Zr2V2Ru (I4/mmm, no. 139)
functional: r²SCAN
net magnetic moment: 0.00 μB per atom

TiV3Ga2 (C2/m, no. 12)
functional: r²SCAN
net magnetic moment: 0.00 μB per atom

Cs3Y3PuO8 (R-3m, no. 166)
functional: r²SCAN+U
net magnetic moment: 0.27 μB per atom

V3Cr2 (I4/mmm, no. 139)
functional: r²SCAN
net magnetic moment: 0.18 μB per atom